With r2SCAN meta-GGA, we obtain for an O atom (of a hydroxyl; neighbours Ga at 1.87 Å (which has 4 O), Ga at 1.95 Å (5 O); H at 1.002 Å; 1.0 Å from the defect) at interstitial H (charge +1; as a hydroxyl; nearest metals Ga at 2.4 Å, Ga at 2.4 Å, Ga at 2.7 Å, Ga at 2.7 Å and Ga at 2.7 Å) in Ga2O3 in the amorphous state (remark: not checked against measurements; a learned potential made the glass; without the cell's charged background, about 0.2 eV higher per unit of positive charge; with the core hole its sign may differ) a ΔEB(O 1s, initial state) with respect to the pristine-film O average of 0.52 eV and a ΔEB(O 1s, initial state) with respect to the same site in the defect-free cell of 1.15 eV. With DD-r²SCAN, we obtain for a pair made of a Zn vacancy defect and Al at the Zn position in OZn (lowest formation energy configuration for each q) (remark: not checked against measurements) a lowest eigenvalue of the elastic dipole tensor in charge state +1, with the Fermi level at the VBM (positive for lattice expansion) of 0.8 eV, an intermediate principal value of the elastic dipole tensor (positive = expansive) for charge state +1, Fermi level at the VBM of 2.2 eV and a P1 in the +1 charge state for EF = Ev (elastic dipole principal values ordered P1 ≥ P2 ≥ P3, positive for dilatation of the crystal) of 3.1 eV. Calculations on the Ge–Si oxidation reaction between HO2⁻ and the GeH2(SiH3)–SiH3 molecular cluster model of SiGe in aqueous solution (stepwise oxidative pathway, 1 M etchant, 2 added explicit waters) with r²SCAN-D4/SMD//B3LYP-D4 (remark: this method missed its lab check; ωB97M-V's barriers for Ge and SiGe are far above those from measured etch rates) yield a Gibbs energy of activation at 25 °C taken as the largest increase from the reactants or any preceding minimum of 32.7 kJ/mol and a base-10 logarithm of the per-bond Eyring rate in s⁻¹ at 25 °C and an etchant concentration of 1 mol L⁻¹ of 7.1. With ωB97M-V/C-PCM//B3LYP-D4, we obtain for Al-O cleavage by aqueous acetic acid in an Al(OH)2(H2O)-OAl(OH)2(H2O) cluster representing Al2O3 (1 M etchant, 3 more waters treated explicitly, bond from the metal to the incoming group forms first) (remark: this method missed its lab check; includes the metal's uptake of water; the metal may hold too few waters; forms with a further bridge, which can be much lower, were left out) a G(reactant complex) − G(separated reactants) at 25 °C of -16.4 kJ/mol, a Gibbs energy of activation for TS1 measured from the separated reactants (Al-O formation and H transfer, 25 °C) of 14.9 kJ/mol, a free energy at 25 °C of the intermediate with the bond unbroken and a new non-aqua ligand on the metal centre, relative to the isolated reactants of -38.2 kJ/mol, a Gibbs free energy change ΔG on going from the separated reactants to the second TS (Al–O scission) at 25 °C of 12.9 kJ/mol and a ΔGPC relative to isolated reactants (T = 25 °C) of -15.9 kJ/mol.